rev-vdW-DF2 gives scission of surface-bound CH3NH into surface-bound CH3 and NH on the Ni/Si termination of NiSi(111) a transition-state C–N bond length for the bond being broken of 2.25 Å, a rigid-slab imaginary frequency at the first-order saddle point, given as a positive number of 524 cm-1, a q_ads(TS), net Bader charge of -1.21 e and a ZPE correction to Ea,fwd of -0.12 eV.

rev-vdW-DF2 predicts that cleavage of nitrogen from surface-bound HCN, with CH and N both staying adsorbed, on CoSi2(111) terminated by silicon has a transition-state C–N bond length for the bond being broken of 2.19 Å, a rigid-slab imaginary frequency at the first-order saddle point, given as a positive number of 220 cm-1, a q_ads(TS), net Bader charge of -2.57 e and a ZPE correction to Ea,fwd of -0.07 eV.

rev-vdW-DF2 predicts that the elementary step CH3N(C)CH3* → N(CH3)2* + C* on NiAl(110) with mixed Al/Ni termination has a transition-state C–N bond length for the bond being broken of 2.18 Å, a rigid-slab imaginary frequency at the first-order saddle point, given as a positive number of 179 cm-1, a q_ads(TS), net Bader charge of -1.93 e and a ZPE correction to Ea,fwd of -0.06 eV.

rev-vdW-DF2 predicts that the reaction CH3NH2* → CH3* + NH2* on Ru(10-11) has a transition-state C–N bond length for the bond being broken of 1.92 Å, a rigid-slab imaginary frequency at the first-order saddle point, given as a positive number of 717 cm-1, a q_ads(TS), net Bader charge of -0.06 e and a ZPE correction to Ea,fwd of -0.14 eV.

rev-vdW-DF2 predicts that the loss of one N atom from adsorbed CH3C(CH2)(CH3)N to the Mo(111) surface, leaving CH3C(CH2)CH3* and N* has a transition-state C–N bond length for the bond being broken of 2.02 Å, a rigid-slab imaginary frequency at the first-order saddle point, given as a positive number of 266 cm-1, a q_ads(TS), net Bader charge of -1.43 e and a ZPE correction to Ea,fwd of -0.04 eV.

rev-vdW-DF2 gives the reaction CH3NCH* → CH3N* + CH* on Mo/Si-terminated tetragonal MoSi2(110) a transition-state C–N bond length for the bond being broken of 1.99 Å, a rigid-slab imaginary frequency at the first-order saddle point, given as a positive number of 543 cm-1, a q_ads(TS), net Bader charge of -2.10 e and a ZPE correction to Ea,fwd of -0.10 eV.

rev-vdW-DF2 gives the reaction CCHNC* → CHC* + CN* on Co/Si-terminated CoSi(100) a transition-state C–N bond length for the bond being broken of 2.19 Å, a rigid-slab imaginary frequency at the first-order saddle point, given as a positive number of 253 cm-1, a q_ads(TS), net Bader charge of -1.51 e and a ZPE correction to Ea,fwd of -0.09 eV.

rev-vdW-DF2 gives CH3NCH(ads) → CH3N(ads) + CH(ads) on Co(0001) (remark: the barrier may be too low, as DFT didn't follow the whole path) a transition-state C–N bond length for the bond being broken of 1.93 Å, a rigid-slab imaginary frequency at the first-order saddle point, given as a positive number of 194 cm-1, a q_ads(TS), net Bader charge of -0.90 e and a ZPE correction to Ea,fwd of -0.08 eV.

rev-vdW-DF2 gives CH3NC(CH3)N_ad → CH3CNCH3_ad + N_ad on the (010) facet of ScSi terminated by both Sc and Si (axis lengths c < a < b) (remark: the program warned about an electronic state) a transition-state C–N bond length for the bond being broken of 1.95 Å, a rigid-slab imaginary frequency at the first-order saddle point, given as a positive number of 349 cm-1, a q_ads(TS), net Bader charge of -2.48 e and a ZPE correction to Ea,fwd of -0.08 eV.